Calculated properties

1. YPdGe2 in R-3m: MACE-MPA-0 (machine-learned potential) min. optical phonon freq. at Γ (imag. as negative) 111.6 cm-1
2. LiPS in #11: r²SCAN+rVV10 min. optical phonon freq. at Γ (imag. as negative) 67.90 cm-1
3. Mg2BiS in #166: r²SCAN+rVV10 atomic volume 21.9 A^3/atom
4. Lu3Bi2SbO6 in C2/m: r²SCAN+D3(BJ)-ATM formation energy per atom -2.58 eV per atom
5. AuZn5 in #189, -0.5% biaxial strain parallel to (0001): PBEsol+SOC density of states within about 0.2 eV of the Fermi energy 0.180 states/eV per atom
6. RbAgTe in #194: HSE06 theoretical electronic band gap 1.28 eV
7. HfZr2Ir6Pt3 in #12: TPSS (remark: doubtful: it includes the strain energy of another functional's geometry) formation energy per atom -0.87 eV per atom
8. Sc2Co2MnFeGe4 in #21: r²SCAN (remark: not the ground state) Mn–neighbour distance averaged over the 4 closest atoms 2.407 angstrom
9. TaNO in #12, -0.8% biaxial strain parallel to (001): PBEsol static dielectric constant ε0 33.7
10. Cr3Si-type Nb3Rh: SCAN (remark: doubtful: it includes the strain energy of another functional's geometry) formation energy per atom -0.35 eV per atom
11. Ru2RhNi in #10: r²SCAN mean Fermi speed 3.679 10⁵ m/s, direction-averaged ωp 7.503 eV, ρ × λ (directional average) 4.617 10⁻¹⁶ Ω m²
12. Zr2Ni4ZnAl in #164: PBEsol+DMFT long-time d-shell moment in the paramagnet (maximum over sites) 0.053 Bohr magnetons, largest instantaneous d-shell moment m_inst 1.009 Bohr magnetons, quasiparticle mass enhancement 1.125
13. Zr2NiAg in Fm-3m: PBEsol formation energy per atom -0.11 eV per atom
14. ordered BeZn2S2.5Se0.5 in #156: MACE-MPA-0 (machine-learned potential) B0 73 GPa
15. Rb2CaSnO4 in #10: r²SCAN (remark: doubtful) directionally averaged hole effective mass (harmonic mean) 1.378 m0
16. RbHS in #63, +2% biaxial strain parallel to (001): SevenNet-l3i5 (machine-learned potential) atomic volume 28.4 A^3/atom